| Compound | Space group | Case | Functional | Remark | Result |
|---|---|---|---|---|---|
| silicon carbide (SiC) | P6_3mc | As_Si at the (0001) double Shockley stacking fault (2SSF) of type (6,2), 4H polytype, Zhdanov notation read towards the Si face, charge state +1 | HSE06 on r2SCAN geometries | not checked against measurements | dopant segregation energy at the site closest to the fault plane, taken from the side of the polar fault with the lower dopant energy, negative values meaning segregation is favored 0.088 eV; dopant segregation energy at the most favorable site near the fault, taken from the side of the polar fault with the lower dopant energy, negative values meaning segregation is favored 0.021 eV |
| one Sb atom on a substrate-free 1T-ZrS2 single layer with an isolated S vacancy in the upper atomic plane of S | - | - | r2SCAN+rVV10 | not checked against measurements; may not be converged | permeation barrier through the sheet from the upper side, relative to the adsorption site where the atom lands 3.86 eV; energy barrier for penetration through the sheet from below, measured from the landing site 1.67 eV |
| N3≡Si• dangling bond near the Si3N4/Al0.25Ga0.75N polar-face interfaces | - | 5.1 Å into amorphous Si3N4 from interface 2 (N face, (000-1), of Al0.25Ga0.75N) | HSE06 | one site in one model | net spin moment, q = -1 0.00 Bohr magnetons; shortest interatomic distance from the Si atom to a bonded neighbour, N, charge state -1 1.768 Å; partial charge of the silicon atom from intrinsic atomic orbitals, charge state -1 0.68 e |
| clean cobalt (0001) versus OH-terminated amorphous SiO2 (4.1 OH/nm²) | - | initial uptake of MoCl5 after the inhibitor acetylacetone (enol) (100 Pa; a full layer wherever it stays), partial pressure of the precursor: 10 Pa | transition-state theory on r2SCAN+rVV10 (no better than guessing on published processes) | this method missed its lab check on sticking probabilities; first steps on ideal surfaces, not a film's selectivity; one patch of a glass that a learned potential made; the slab has a lower form; this approach missed its lab check on selectivity; uptake on Co(0001) is rough; uptake on SiO2 may be too low | decadic logarithm of the uptake rate ratio r(Co(0001))/r(SiO2) at 250 °C 1.0 |
| monoclinic ZrO2, space group P21/c, with Si substituted on 6.25% of the cation sublattice | - | on a (111) polar-phase template at -2% epitaxial strain, in its own energetically favored orientation, one Zr30Si2O64 quasirandom configuration | r2SCAN+rVV10 | not checked against measurements; the monoclinic phase is strongly distorted | theoretical band gap (counting any defect levels) 4.60 eV |
| ZrSiO4 | I41/amd | H on O's site | DD-RSH-CAM | this charge state isn't settled | shortest H–Si separation, defect charge +1 1.53 Å; displacement of H from the lattice site in charge state +1 0.25 Å; shortest H–Si separation, defect charge 0 1.47 Å; displacement of H from the lattice site in charge state 0 0.50 Å; shortest H–Zr separation, defect charge -2 1.85 Å; displacement of H from the lattice site in charge state -2 1.07 Å |
| the gas-phase reaction Sb(NHMe)3 → SbH(NHMe)2 + HN=CH2 | - | - | r2SCAN-D4//PBE0-D3(BJ) | not checked against measurements | one-step activation enthalpy at 298 K 177.8 kJ mol⁻¹ |
| Si-O scission by HF(aq) + H3O⁺(aq) in Si(OH)3-OTi(OH)3 (Ti silicate cluster) | - | associative reaction path, 1 M etchant as a preformed complex, 3 added explicit waters | PBE0-D3(BJ)/SMD//B3LYP-D4 | this method missed its lab check; includes the metal's uptake of water; the metal may hold too few waters; forms with a further bridge, which can be much lower, were left out | Gibbs free energy of the third intermediate (adduct) relative to the separated reactants at 25 °C 32.4 kJ mol⁻¹; ΔG(TS4) vs. separated reactants (Si-O breaks, H transfer, 25 °C) 42.3 kJ mol⁻¹; ΔG(separated reactants → product complex) at 25 °C -0.9 kJ mol⁻¹ |